Formula	Space group	System	Theory	Remark	Result
non-crystalline In–Ga–Zn oxide with [In]:[Ga]:[Zn] = 3:1:1	-	Ga atom (bonded to 4 O; to 5 O without the defect; 3.26 Å from the defect) at interstitial H (charge +1; as a hydroxyl; nearest metals Zn at 2.3 Å, Zn at 2.5 Å, In at 2.6 Å, In at 2.8 Å and In at 2.8 Å)	LAK on r²SCAN geometries	such values missed their lab check; a learned potential made the glass; includes a lasting rearrangement of the glass	C_Q(⁷¹Ga) -13.3 MHz
the gas-phase dissociative electron attachment e⁻ + Te(OH)(OtBu) → Te(OtBu) + OH⁻	-	-	B2GP-PLYP-D3(BJ)//ωB97X-D3(BJ)	not checked against measurements	thermodynamic threshold energy at 0 K 1.08 eV
cubic ScAl	#221	chromium diffusing by the vacancy mechanism, on Al's site, paired with a vacancy of Al	r2SCAN	not checked against measurements; the whole cell distorts, so it may depend on the cell's size; an upper bound; activation energies built on it missed their lab check	migration barrier in all three dimensions 2.81 eV; E$_{saddle}$,max (solute hops) − E$_{min}$ (solute–vacancy pair) 1.60 eV
bare (0001) face of beta-Si$_3$N$_4$	-	surface N atom (bonded to 3 Si; 0.4 Å below the adsorbate-free surface's top heavy atom; one of 2 alike) beside reacted NF3 (split into N (on N) and 3 × F (on Si)), coverage 0.67 per nm²	PBEsol ΔSCF on r²SCAN+rVV10 geometries	its lab check passed, but had no case like this; the surface is metastable, as it has a lower form; other products may be lower	E$_B$(N 1s) (adsorbate-free surface E$_{vac}$ = 0, calibrated to one experimental line) 402.66 eV; nitrogen 1s core-electron binding energy shift (ΔCEBE) from the same level in the substrate -0.15 eV
luzonite Ga$_3$AlAs$_4$	-	manganese-for-gallium substitution, an ordered alloy	r²SCAN with HSE06 band edges	not converged with the cell's size; less sure for a partly filled d or f shell; this method missed its lab check	(0/-) level relative to the valence band maximum 0.20 eV; (0/-) level's depth below the conduction band minimum 1.47 eV
orthorhombic HfSi$_2$ (hafnium disilicide)	#63	freestanding [100]-oriented nanowire, 0.58 nm in diameter,, 6 atoms per repeat, as Hf2Si4	PBEsol on rescaled r²SCAN geometries	-	maximum magnetic moment per atomic site 0.12 Bohr magnetons; minimum local magnetic moment (negative if antiparallel to the largest) 0.01 Bohr magnetons; summed site magnetic moments Σm_i per 6-atom cell 0.38 Bohr magnetons
a-Si:H (10% H, H$_{12}$Si$_{108}$ cell)	-	reaction Si-H + CH3OH → Si-OCH3 + H2 of one molecule with one Si-H bond, at the bond with the lowest transition state found	PBE0-D3(BJ) on r²SCAN+rVV10 geometries	barely checked against measurements; a learned potential made the glass; probably about 0.2 eV too low, to judge by coupled cluster on molecules	activation energy E$_a$ from the lowest-energy pre-reaction state at the bond 1.44 eV
O vacancy in amorphous In–Ga–O with a cation ratio In:Ga of 3:1	-	28 sampled sites that can trap electrons, Fermi level at the conduction band minimum	DD-PBE0	a learned potential made the glass; not checked against measurements	fraction of sites for which q = 0 is the stable charge state 39 %
(0001)-oriented wurtzite Al$_{0.67}$Sc$_{0.33}$N between shorted (110)-oriented tungsten electrodes	-	8 cation planes thick, ordered alloy with zigzag chains of the rarer cation, bcc W strained to fit the film, abrupt single-domain model, with 1/3 N added for each outermost cation at its top interface, polarized toward the top interface	r²SCAN+rVV10	the same calculation in HSE06 missed its lab check	φ$_{Bn}$ at the interface where P points from the electrode into the film 0.96 eV; electron injection barrier at the electrode to which the polarization points 1.61 eV; p-type SBH (polarization away from the interface) 2.38 eV; Schottky barrier for holes Φ$_{Bp}$ (P toward the contact) 1.74 eV
the aqueous cleavage of the Si-O bond of SiH3-OH by OH⁻	-	3 further explicit waters, etchant at 1 mol/L, associative path	ωB97M-V/SMD//B3LYP-D4	this method missed its lab check	ΔG‡ at 25 °C (maximum rise in G from the reactants or any prior minimum) 50.4 kJ mol⁻¹; log10 of the per-bond transition state theory rate in s⁻¹ at 25 °C in 1 M etchant 4.0; log_10 of the per-bond second-order Eyring rate constant (M⁻¹ s⁻¹) at 25 °C in the dilute limit 5.9
the reaction Ru(EtCp)(dmpd)* → Ru(CH3C(CH)CHC(CH2)CH3)(EtCp)* + H* on Ru(10-15) precovered with 1.2 dmpd per nm²	-	1.69 nm² cell, dmpd: 2,4-dimethylpentadienyl	harmonic transition-state theory on optB88-vdW//rev-vdW-DF2	the same calculation in rev-vdW-DF2 missed its lab check on clean surfaces' barriers; may be too fast, as any rise to the separated fragments isn't counted	log10 of the forward rate constant in s⁻¹ at 200 °C 11.5; log10 of the forward rate constant in s⁻¹ at 300 °C 11.9; log10 of the forward rate constant in s⁻¹ at 400 °C 12.1; log10 of the reactive sticking coefficient at 300 °C, neglecting site blocking by the layer 0.0
a-GaZnO (Ga:Zn = 5:1)	-	O atom (bonded to 3 Ga; 2.73 Å from the defect) at an O vacancy holding one H (charge -1; as H on metal; the missing O was bonded to 2 Ga and 1 Zn; nearest metals Ga at 1.6 Å, Ga at 1.6 Å, Zn at 2.3 Å, Ga at 2.9 Å and Ga at 3.1 Å)	r2SCAN	not checked against measurements; a learned potential made the glass; metals trap two of the electrons; without the cell's charged background, about 0.2 eV higher per unit of positive charge; with the core hole its sign may differ	initial-state O 1s core-level binding energy shift relative to the O average in the defect-free film -0.44 eV; ΔE$_B$(O 1s, initial state) with respect to the same site in the defect-free cell -0.13 eV